Q: What does HSE06 ΔSCF on r2SCAN+rVV10 geometries give for a surface Ga atom (bonded to 3 O, and to Cl of the adsorbate; 0.1 Å above the adsorbate-free surface's top heavy atom; Ga-O 1.77 to 1.91 Å, Ga-adsorbate Cl 2.31 Å; one of 2 alike) beside reacted HfCl4 (split into Cl3Hf (on Ga and O) and Cl (on Ga)) on bare β-Ga2O3 (010) surface (coverage = 0.73/nm2) (remark: its lab check passed, but had no case like this; the surface is metastable, as it has a lower form; its calibration, in a metal, may not carry over; other products may be lower)?
A: The Ga 2p3/2 core-level binding energy (CLBE, from the surface's pre-adsorption vacuum level, aligned to one measured peak) is 1123.33 eV.